Computed values

When SrYPt2P2 in P-3m1, no. 164 is calculated with r²SCAN, the average partial charge on strontium by Bader partitioning is 1.45 e, the average partial charge on yttrium by Bader partitioning is 1.90 e, the average partial charge on platinum by Bader partitioning is -1.00 e and the average partial charge on phosphorus by Bader partitioning is -0.68 e. We ran r2SCAN+U on MgMn2Fe2(PO4)4 in Pm, no. 6 and found that its average partial charge on magnesium by Bader partitioning is 1.77 e, its average partial charge on manganese by Bader partitioning is 1.71 e, its average partial charge on iron by Bader partitioning is 1.87 e, its average partial charge on phosphorus by Bader partitioning is 3.87 e and its average partial charge on oxygen by Bader partitioning is -1.53 e. We ran r²SCAN on CoInCr4Se8 in F-43m, no. 216 and found that its average partial charge on cobalt by Bader partitioning is 0.77 e, its average partial charge on indium by Bader partitioning is 1.13 e, its average partial charge on chromium by Bader partitioning is 1.26 e and its average partial charge on selenium by Bader partitioning is -0.87 e. When Gd2V2O7 in C2, no. 5 is calculated with r2SCAN+U, the average partial charge on gadolinium by Bader partitioning is 2.20 e, the average partial charge on vanadium by Bader partitioning is 2.15 e and the average partial charge on oxygen by Bader partitioning is -1.24 e. When LiBaPt2Sn2 in P-3m1, no. 164 is calculated with r²SCAN, the average partial charge on lithium by Bader partitioning is 0.87 e, the average partial charge on barium by Bader partitioning is 1.33 e, the average partial charge on platinum by Bader partitioning is -1.45 e and the average partial charge on tin by Bader partitioning is 0.35 e. When Dy3Si3O10F in P21/c, no. 14 is calculated with r²SCAN, the average partial charge on dysprosium by Bader partitioning is 2.30 e, the average partial charge on silicon by Bader partitioning is 3.32 e, the average partial charge on oxygen by Bader partitioning is -1.60 e and the average partial charge on fluorine by Bader partitioning is -0.81 e. When Ba2Pd6ZnGa in C2/m, no. 12 is calculated with r²SCAN, the average partial charge on barium by Bader partitioning is 1.30 e, the average partial charge on palladium by Bader partitioning is -0.53 e, the average partial charge on zinc by Bader partitioning is 0.22 e and the average partial charge on gallium by Bader partitioning is 0.39 e. We ran r²SCAN on Cu4AgBi in F-43m, no. 216 and found that its average partial charge on copper by Bader partitioning is -0.07 e, its average partial charge on silver by Bader partitioning is 0.01 e and its average partial charge on bismuth by Bader partitioning is 0.25 e. When Na2Au3TlAs2 in R-3m is calculated with r²SCAN, the average partial charge on sodium by Bader partitioning is 0.85 e, the average partial charge on gold by Bader partitioning is -0.37 e, the average partial charge on thallium by Bader partitioning is 0.41 e and the average partial charge on arsenic by Bader partitioning is -0.50 e. We ran r²SCAN on AgBiSCl2 in Cmcm and found that its average partial charge on silver by Bader partitioning is 0.53 e, its average partial charge on bismuth by Bader partitioning is 1.56 e, its average partial charge on sulfur by Bader partitioning is -0.78 e and its average partial charge on chlorine by Bader partitioning is -0.66 e. When C2H5ClCuO4 in P21/c, no. 14 is calculated with r2SCAN+rVV10, the average partial charge on copper by Bader partitioning is 1.19 e, the average partial charge on hydrogen by Bader partitioning is 0.43 e, the average partial charge on carbon by Bader partitioning is 1.09 e, the average partial charge on oxygen by Bader partitioning is -1.22 e and the average partial charge on chlorine by Bader partitioning is -0.63 e. We ran r²SCAN on Ni4AuN in C2/c, no. 15 and found that its average partial charge on nickel by Bader partitioning is 0.40 e, its average partial charge on gold by Bader partitioning is -0.44 e and its average partial charge on nitrogen by Bader partitioning is -1.14 e. When Pd8Ge2S in C2/m is calculated with r²SCAN, the average partial charge on palladium by Bader partitioning is -0.08 e, the average partial charge on germanium by Bader partitioning is 0.54 e and the average partial charge on sulfur by Bader partitioning is -0.41 e. We ran r²SCAN on TiFe4Al8 in I4/mmm and found that its average partial charge on titanium by Bader partitioning is 1.25 e, its average partial charge on iron by Bader partitioning is -2.60 e and its average partial charge on aluminum by Bader partitioning is 1.14 e. When ScNi4Sb in F-43m, no. 216 is calculated with r²SCAN, the average partial charge on scandium by Bader partitioning is 1.57 e, the average partial charge on nickel by Bader partitioning is -0.36 e and the average partial charge on antimony by Bader partitioning is -0.12 e. We ran r²SCAN on MgRhIn4 in Pmma, no. 51 and found that its average partial charge on magnesium by Bader partitioning is 1.44 e, its average partial charge on rhodium by Bader partitioning is -1.28 e and its average partial charge on indium by Bader partitioning is -0.04 e. We ran r²SCAN on Cs3LiSn4 in Cmcm, no. 63 and found that its average partial charge on cesium by Bader partitioning is 0.71 e, its average partial charge on lithium by Bader partitioning is 0.87 e and its average partial charge on tin by Bader partitioning is -0.75 e. We ran r2SCAN+rVV10 on C8H8CaO8 in P-1, no. 2 and found that its average partial charge on calcium by Bader partitioning is 1.67 e, its average partial charge on hydrogen by Bader partitioning is 0.50 e, its average partial charge on carbon by Bader partitioning is 0.56 e and its average partial charge on oxygen by Bader partitioning is -1.27 e. When Sr3ThTe7 in Imm2, no. 44 is calculated with r2SCAN+rVV10, the average partial charge on strontium by Bader partitioning is 1.49 e, the average partial charge on thorium by Bader partitioning is 2.03 e and the average partial charge on tellurium by Bader partitioning is -0.93 e. We ran r2SCAN+rVV10 on TlHgInCl4 in C2/m and found that its average partial charge on thallium by Bader partitioning is 0.77 e, its average partial charge on mercury by Bader partitioning is 0.07 e, its average partial charge on indium by Bader partitioning is 1.66 e and its average partial charge on chlorine by Bader partitioning is -0.62 e. We ran r²SCAN on Ca2PdZn6 in P-3m1, no. 164 and found that its average partial charge on calcium by Bader partitioning is 1.36 e, its average partial charge on palladium by Bader partitioning is -1.10 e and its average partial charge on zinc by Bader partitioning is -0.27 e. When MgCoSb in R-3m, no. 166 is calculated with r²SCAN, the average partial charge on magnesium by Bader partitioning is 1.60 e, the average partial charge on cobalt by Bader partitioning is -0.53 e and the average partial charge on antimony by Bader partitioning is -1.07 e. When BaAgGaSn2 in I-4m2, no. 119 is calculated with r²SCAN, the average partial charge on barium by Bader partitioning is 1.29 e, the average partial charge on silver by Bader partitioning is -0.43 e, the average partial charge on gallium by Bader partitioning is -0.13 e and the average partial charge on tin by Bader partitioning is -0.36 e. When Ca2Ni3RuP4 in P-4m2, no. 115 is calculated with r²SCAN, the average partial charge on calcium by Bader partitioning is 1.38 e, the average partial charge on nickel by Bader partitioning is -0.05 e, the average partial charge on ruthenium by Bader partitioning is -0.18 e and the average partial charge on phosphorus by Bader partitioning is -0.61 e.